aluminium nitride, substitutional Cr impurity at the Al site (Cr$_\text{Al}$), charge 0, spin 3/2, about Cs symmetry, nucleus: Al with 4 N at 1.89 to 1.90 Å, 3.13 Å from the atom with the most spin by HSE (remark: the isotropic part lacks core polarization) → aluminum-27 A-tensor principal value closest to zero 3.25 MHz, aluminum-27 A-tensor principal value ranked second by magnitude 3.46 MHz, aluminum-27 A-tensor principal value with the largest magnitude 5.43 MHz